First-principles data

Mn3TeCl4 [R-3m, rhombohedral]
functional: r2SCAN+U+rVV10
volumetric mass density: 3.82 g/cc
decomposition energy (negative if stable): 57 meV/atom

potassium hexabromoselenate (K2SeBr6) [Fm-3m, cubic]
functional: DFT-r2SCAN
r2SCAN-calculated ε_inf: 4.48

OsNb4N3H2 [P-6m2, hexagonal]
functional: DFT-r2SCAN
enthalpy of formation: -0.8 eV per atom

NaH2BS3O12 [C2]
functional: DFT-HSE06
calculated Eg^dir: 8.21 eV

Fe3Ni [P4/mmm, tetragonal]
functional: DFT-r2SCAN
maximum local magnetic moment: 3.02 Bohr magnetons
spontaneous magnetization: 2.33 T
absolute DOS spin polarization at EF: 51 %
ferromagnetic stabilization energy relative to the lowest competing magnetic order: 150 meV per magnetic atom

CaSiB3 [P4/mbm]
functional: DFT-r2SCAN
magnetic moment: 0.0 μ_B/atom

ZrSnS4 [P-3m1, trigonal]
functional: r2SCAN+rVV10
enthalpy of formation: -1.2 eV per atom

Ra3Bi2O6 [Cmcm]
functional: DFT-r2SCAN
magnetic moment: 0.0 μ_B/atom

Hf2ZrN4 [R-3m, rhombohedral]
functional: DFT-PBE
enthalpy of formation: -1.5 eV per atom

PrAl2Si2 [P-3m1, trigonal]
functional: DFT-PBE
volumetric mass density: 3.89 g/cc
decomposition energy (negative if stable): 11 meV/atom
DOS(EF): 0.36 per eV per atom

SrRhPdHg [R3m, rhombohedral]
functional: DFT-r2SCAN
volume: 21 Å3/atom

CrBS3 [R-3]
functional: DFT-PBE
calculated Eg^dir: 1.40 eV